Computed values

| compound | space group | case | method | quadrupole coupling eQVzz/h of ⁶⁹Ga [MHz] | net spin on the atom (in its Voronoi cell) [electrons] |
|---|---|---|---|---|---|
| wurtzite GaN | P63mc | interstitial Rh, charge +2, spin 1/2, about Cs symmetry, nucleus: Ga with 4 N at 1.82 to 2.11 Å and 1 Rh at 2.30 Å, 2.3 Å from the atom with the most spin, mean of 2 alike | PBEsol on HSE06 geometries | -65.7 | -0.001 |
| beta-Ga2O3 | C2/m | iron incorporated on the gallium sublattice adjacent to hydrogen at an interstitial site, charge 0, spin 2, on the Ga site with 6 O at a mean 2.00 Å, about C1 symmetry, nucleus: Ga with 4 O at 1.81 to 1.86 Å, 3.38 Å from the atom with the most spin | DD-PBE0 on HSE06 geometries | 17.0 | 0.005 |